First-principles data

bare, distorted (100) surface of cubic TaN, surface Ta atom (bonded to 5 N, and to O of the adsorbate; 0.6 Å below the adsorbate-free surface's top heavy atom; one of 2 alike) beside intact adsorbed acetic acid, coverage 0.65 per nm² / r2SCAN ΔSCF on r2SCAN+rVV10 geometries (remark: its lab check passed, but had no case like this; the thin slab distorts; the surface is metastable, as it has a lower form; the slab is probably too thin, so it may be 0.4 eV off; its calibration, in a metal, may not carry over; at best metastable, as a reacted form is lower) / Ta 4f7/2 core-level binding energy (CLBE, Fermi-level reference, aligned to one measured peak): 23.97 eV